Computed values

At the PBEsol on r2SCAN+rVV10 geometries level, an unsupported 6-cation-layer (001) slab cleaved from ferroelectric o-ZrO$_2$ (Pca21) (polar axis c, 1×2 cell, with 2 × (OH⁻ added on the positive face and H⁺ added on the negative face), doped with 1 Ti for Zr per 53 Å² cell, dopants in the outermost cation layer at the polarization's positive face) (remark: not checked against measurements) shows a solution energy relative to rutile TiO$_2$ and monoclinic ZrO$_2$ of -0.653 eV per Ti.
At the one-shot HSE06 on r2SCAN+rVV10 orbitals and geometries level, an isolated slab with 6 metal-atom layers built from bulk P42/nmc HfO$_2$ in the (101) orientation (indexed on a 3.6 × 3.6 × 5.2 Å cell, bare, doped with 1 Ti for Hf per 45 Å² cell, dopants in the outermost cation layer) (remark: not checked against measurements; includes the doped film's leaving its phase) shows a solution energy relative to rutile TiO$_2$ and monoclinic HfO$_2$ of -1.036 eV per Ti.
According to r2SCAN+rVV10, an unsupported 6-cation-layer (001) slab cleaved from ferroelectric o-Hf$_{0.5}$Zr$_{0.5}$O$_2$ (Pca21) (polar axis c, Hf and Zr in alternate planes, 1×2 cell, with 2 × (OH⁻ added on the positive face and H⁺ added on the negative face), doped with 1 Ti for Hf per 53 Å² cell, dopants in the outermost cation layer at the polarization's positive face) (remark: not checked against measurements) has a solution energy relative to rutile TiO$_2$ and monoclinic HfO$_2$ of -0.696 eV per Ti.